Computed values

Compound; Symmetry; Case; Functional; Remark; Result
atomic S adsorbed on Si(100)-(2×1), with one H on each dimer atom; -; coverage 0.85 per nm²; RPBE-D3//r2SCAN+rVV10; "not checked against measurements; a bond of the surface opens"; adsorbate binding energy Eb (more negative = stronger binding) -4.31 eV
bcc Ta; -; Au_{Ta} defect; GGA-PBEsol; this method missed its lab check; "relaxation volume -1.7 Å3; formation energy sensitivity to equibiaxial tensile strain in the (110) plane, ∂E_form/∂ε 20 meV/%; ∂E_form/∂ε for [100] uniaxial loading with free lateral relaxation, tensile strain positive 6 meV/%"
InCl₃ on the wurtzite ZnO (101̄0) surface, bare; -; coverage 0.75 per nm², intact; r2SCAN+rVV10; -; "total Bader charge summed over the adsorbate atoms, net of nuclear charge 0.00 e; change in vacuum level on adsorption 0.18 eV"
Al5Mo; R-3c; (10-11) top surface, current in that plane and perpendicular to [-12-10], single crystal with fully diffuse surfaces; r2SCAN + a Boltzmann size-effect model; "not checked against measurements; its bulk resistivity comes from a calculation that missed its lab check"; "resistivity at 295 K for a film thickness of 5 nm 41.1 μΩ cm; resistivity at 295 K for a film thickness of 10 nm 30.6 μΩ cm; resistivity at 295 K for a film thickness of 20 nm 24.8 μΩ cm"
amorphous InGaZnO4 of low density (5.53 g/cm³); -; "In atom (neighbours O at 2.08, 2.13, 2.14, 2.41 and 2.58 Å; nearest metal Ga at 3.10 Å; 1.93 Å from the defect) with the most spin in its sphere at an O vacancy holding one H (charge 0; as H on metal; the missing O was bonded to 3 In and 1 Ga; nearest metals In at 1.9 Å, Zn at 2.1 Å, In at 2.3 Å, Ga at 3.0 Å and Ga at 3.5 Å)"; LAK on r2SCAN geometries; "a learned potential made the glass; this form is never the stable one in HSE06"; "local s spin magnetization inside the PAW sphere 0.131 electrons; on-site p spin magnetisation within the PAW radius 0.069 electrons; net spin of d character in the atom's projector augmented-wave sphere 0.000 electrons"
V–Zr pair (neutral atoms, isolated); -; lowest electronic state found, relative to the separate atoms; scalar-relativistic ωB97M-V; not checked against measurements; V(r = 2 Å) -1.168 eV
a-InGaO (In:Ga = 1:1); -; "O atom (bonded to 1 In and 2 Ga; 3.02 Å from the defect) at an O vacancy (charge 0; the missing O was bonded to 2 In and 1 Ga; nearest metals Ga at 1.7 Å, In at 1.9 Å, In at 2.0 Å, Ga at 3.7 Å and In at 3.7 Å)"; r²SCAN; "not checked against measurements; a learned potential made the glass; the structure isn't a minimum in HSE06; with the core hole its sign may differ"; "O 1s binding energy shift in the initial-state approximation, relative to the O mean in the pristine film 0.04 eV; initial-state contribution to the O 1s binding energy shift, referenced to the same atom with no defect present -0.01 eV"
an extra Ga atom in amorphous SiO2; -; mean over cells' lowest sites; HSE06 on r2SCAN geometries; "not checked against measurements; a learned potential made the glass"; "(+3/+1) defect level above the top of the valence band 1.25 eV; (+1/0) defect level above the top of the valence band 5.65 eV"
N-for-O substitution in amorphous In-Ga oxide with 1 In to every 5 Ga; -; at an O site originally bonded to Ga at 1.80 Å, Ga at 1.85 Å, Ga at 1.95 Å; r²SCAN; "a learned potential made the glass; not checked against measurements, and a related check on crystals missed; one site in one model"; "V_O filling energy per ½N₂ (charge 0 vacant, -1 occupied, εF at the CBM, negative if energy is released) 0.38 eV; V_O filling energy per ½N₂ (charge +2 vacant, -1 occupied, εF at the CBM, negative if energy is released) -1.09 eV"
a-Ta₂O₅ (4.7 OH/nm²); -; "tricarbonyl(trimethylenemethane)ruthenium adsorbed on a full inhibitor layer of (dimethylamino)trimethylsilane (bound by SiMe3(NMe2) + H* → SiC3H9* + C2H7N; 3.9 per nm²), 1.27 nm² cell"; rev-vdW-DF2//r2SCAN+rVV10; "not checked against measurements; one patch of a glass that a learned potential made; the slab has a lower form"; ΔE_ads for the molecularly adsorbed state (negative = stable) -0.48 eV
polar orthorhombic (Pca21) HfO₂ with Sn on 6.25% of the cation sites; -; stress-free, one quasi-random Hf30Sn2O64 cell, uniform polarization reversal with the polar and spacer layers swapping roles; r²SCAN; "the same calculation in r2SCAN+rVV10 missed its lab check; real films switch at far lower fields"; "Ec,int from the path's maximum slope, forward direction 18.3 MV/cm; Ec (intrinsic, max. path slope, backward) 18.4 MV/cm"
non-crystalline In–Ga–Zn oxide with [In]:[Ga]:[Zn] = 1:1:2; -; "H atom (neighbours Ga at 1.72 Å (which has 4 O), In at 1.88 Å (5 O); nearest O at 2.46 and 2.47 Å) at interstitial H (charge -1; as H on metal; nearest metals Ga at 1.7 Å, In at 1.9 Å, Zn at 2.7 Å, In at 3.1 Å and Zn at 3.2 Å)"; HSE06 on r2SCAN geometries; "such values missed their lab check, which had only other elements; a learned potential made the glass; usually not the lowest form at this charge"; "NQCC C_Q for ²H 0.080 MHz; EFG asymmetry parameter η 0.14"